Calculated properties

Calculations on neutral interstitial copper (Cu_{i}) in rock-salt MgS [#225] (supercell size: 32 atoms) with DFT-PBEsol yield a largest shift of a host atom of 0.285 Å.

With DFT-PBEsol, we obtain for neutral interstitial hydrogen (H_{i}) in La5Sb3 [#193] (supercell size: 32 atoms) a largest shift of a host atom of 0.026 Å.

Calculations on a neutral Li interstitial in cubic ZnIn2S4 [Fd-3m] (28-atom cell) with DFT-PBE yield a largest shift of a host atom of 0.243 Å.

With DFT-PBE, we obtain for neutral interstitial hydrogen (H_{i}) in Sn3WS8 [#166] (supercell size: 24 atoms) a largest shift of a host atom of 0.361 Å.

Calculations on neutral interstitial hydrogen (H_{i}) in hcp Re (supercell size: 48 atoms) with DFT (r2SCAN) yield a largest shift of a host atom of 0.056 Å.

With r²SCAN+D3(BJ), we obtain for the neutral vanadium self-interstitial in VWS4 [#187] (supercell size: 24 atoms) (remark: doubtful: the cells may differ in a second way, such as a distortion that only some of them made, so their differences needn't come from the stated change) a largest shift of a host atom of 0.984 Å.

With DFT-PBE, we obtain for the neutral tantalum self-interstitial (Ta_{i}) in monoclinic TaInO4 (supercell size: 24 atoms) a largest shift of a host atom of 0.396 Å.

With PBE+D3(BJ), we obtain for neutral interstitial hydrogen (H_{i}) in SnTiS4 [#164] (-1.2% biaxial strain in the (0001) plane, 24-atom supercell) a largest shift of a host atom of 0.118 Å.

Calculations on a neutral Fe interstitial in Fe [I4/mmm] (32-atom cell) with DFT-PBE (remark: doubtful) yield a largest shift of a host atom of 0.933 Å.

With DFT-PBEsol, we obtain for a neutral Mo interstitial in CdSiMoO6 [P312] (27-atom cell) a largest shift of a host atom of 0.183 Å.

With DFT-PBEsol, we obtain for a neutral H interstitial in TlGaPAs [R3m] (28-atom cell) a largest shift of a host atom of 0.401 Å.

With DFT-PBEsol, we obtain for the neutral silver self-interstitial (Ag_{i}) in Bi4Ag4Se7S [#160] (supercell size: 32 atoms) a largest shift of a host atom of 2.225 Å.

Calculations on a neutral N interstitial in Ga2InN3 [P3m1] (24-atom cell) with DFT-PBEsol yield a largest shift of a host atom of 0.827 Å.

Calculations on the neutral strontium self-interstitial (Sr_{i}) in SrC2-II [#15] (supercell size: 24 atoms) with DFT (r2SCAN) yield a largest shift of a host atom of 0.941 Å.

Calculations on neutral interstitial carbon (C_{i}) in Ni3Pt3CoMn [#115] (supercell size: 32 atoms) with DFT (LDA) yield a largest shift of a host atom of 0.132 Å.

Calculations on the neutral oxygen vacancy (VO) (next to 1 Ti) in orthorhombic perovskite TiBaO3 (supercell size: 30 atoms) with DFT-PBE yield a largest shift of a host atom of 0.334 Å.

Calculations on the neutral germanium self-interstitial (Ge_{i}) in GaSiGe2 [#1] (supercell size: 32 atoms) with DFT (LDA) yield a largest shift of a host atom of 1.775 Å.

With DFT-PBE, we obtain for neutral interstitial copper (Cu_{i}) in Na3Cl2Br [#187] (supercell size: 24 atoms) a largest shift of a host atom of 0.246 Å.

Calculations on neutral interstitial lithium (Li_{i}) in TiHfY2O7 [#8] (supercell size: 33 atoms) with DFT-PBEsol yield a largest shift of a host atom of 0.232 Å.

Calculations on a neutral H interstitial in NiPO3 [C2/m] (30-atom cell) with rev-vdW-DF2 (remark: not the ground state) yield a largest shift of a host atom of 0.725 Å.

With DFT-PBEsol, we obtain for neutral interstitial hydrogen (H_{i}) in Cr2O3 [#167] (supercell size: 40 atoms) a largest shift of a host atom of 0.405 Å.

Calculations on the neutral selenium self-interstitial (Se_{i}) in Ga8Se7S [#156] (supercell size: 48 atoms) with PBE+D3(BJ) yield a largest shift of a host atom of 1.834 Å.

With DFT (r2SCAN), we obtain for neutral interstitial boron (B_{i}) in TiP-type ZrAs (supercell size: 32 atoms) a largest shift of a host atom of 0.128 Å.

With DFT-PBE, we obtain for neutral interstitial hydrogen (H_{i}) in 3C-SiC [#216] (supercell size: 32 atoms) a largest shift of a host atom of 0.169 Å.